Computed values

- Bi₃SbTe₆, ultrathin sheet: PBEsol electron effective mass 0.09 m_e
- W₂MoO₉ (Cmmm), uniaxial strain ε = +3% along [001]: SevenNet-0 (machine-learned potential) volume 14.7 Å³/atom